First-principles data

| Formula | Case | Theory | Remark | Al 2p3/2 binding energy (referenced to the Fermi level, calibrated to one measured line) [eV] | XPS chemical shift of Al 2p3/2 from the substrate component [eV] |
|---|---|---|---|---|---|
| clean Al(111) | surface Al atom (bonded to 6 Al, and to F of the adsorbate; 0.3 Å above the adsorbate-free surface's top heavy atom) beside reacted MoF6 (split into F4Mo (on Al) and 2 × F (on Al)), coverage 0.91 × 10¹⁴ cm⁻² | PBEsol ΔSCF on r2SCAN+rVV10 geometries | its lab check passed, but had no case like this; other products may be lower | 72.88 | 0.24 |